First-principles data

r2SCAN predicts that Cd_C in diamond (C) (defect charge of -2) has a Cd–C distance to the 4 nearest C neighbors of 1.91 Å and a force constant k of the Cd–C stretch (4 nearest C atoms) of 26.2 eV/Å².